Calculated properties

| Formula | Symmetry | System | Method | Remark | Result |
|---|---|---|---|---|---|
| Ru | P6₃/mmc | Pd substituting for Ru at an ⟨a⟩-type edge dislocation on the prismatic plane, slip vector 1/3⟨11-20⟩, slip plane (11̄00), dislocation line parallel to [0001], linear defect density 1 per 8.5 Å | DFT (PBEsol) | - | nearest-neighbor distance of Pd at the dislocation core 2.62 Å; q_Löwdin(Pd) at the dislocation core 0.21 e; separation between the most favourable binding site and the centre of the dislocation core 1.6 Å; percentage excess in Voronoi volume at its preferred site in the pristine core 21.2 % |
| amorphous InGaZnO4 (cooled at 270 K/ps) | - | O atom (bonded to 2 Ga and 2 Zn; 3.77 Å from the defect) at an O vacancy holding one H (charge -1; as H on metal; the missing O was bonded to 2 In, 1 Ga and 1 Zn; nearest metals Zn at 1.8 Å, In at 1.8 Å, Ga at 1.9 Å, In at 2.7 Å and Ga at 3.3 Å) | DFT (r2SCAN) | such values missed their lab check; a learned potential made the glass; it may ionize in a larger cell; metals trap two of the electrons, and in HSE06 such forms are almost never as stable as charge +1; includes a lasting rearrangement of the glass | nuclear quadrupole coupling constant C_Q of ¹⁷O -2.67 MHz; η_Q 0.61 |
| As_In defect in a free-standing InSe monolayer | - | - | rev-vdW-DF2 | its spin or shape changed in this method; such values missed their lab check | trap level E_t − E_v (+1/0) 0.33 eV; trap depth E_c − E_t (+1/0) 1.14 eV; CTL (+1/0) w.r.t. vacuum -5.83 eV; trap level E_t − E_v (0/-1) 2.02 eV; trap depth E_c − E_t (0/-1) -0.55 eV; CTL (0/-1) w.r.t. vacuum -4.14 eV |
| substrate-free brookite-type TiO₂ film ((001) orientation, 6 cation layers) | - | indexed with a = 9.2 Å, b = 5.4 Å, c = 5.1 Å, coverage of 2 HF per 50 Å² on each surface | r2SCAN+rVV10 | the same calculation in HSE06 missed its lab check; sensitive to the arrangement of H; the k-mesh can miss a band edge | ionization energy from the bulk VBM averaged over both surfaces 8.00 eV |